With r²SCAN, we obtain for Rh at the Σ9 (114)[1-10] symmetric tilt grain boundary in bcc Mo (one solute atom per 0.84 nm²) (remark: this method missed its lab check) a segregation energy from a substitutional site in bulk Mo (negative if bound) (most stable site) of -1.34 eV. With GGA-PBEsol, we obtain for Pt at the coincidence boundary between Mo (110) and TiN (001) (one solute atom per 0.84 nm², with TiN strained -1.9% and -4.1% to fit a 12:10 surface-cell match at 26.2° rotation) (remark: not checked against measurements; an idealized interface, with no sites tried inside the TiN) a segregation energy from a substitutional site in bulk Mo (negative if bound) (most stable site) of -1.12 eV.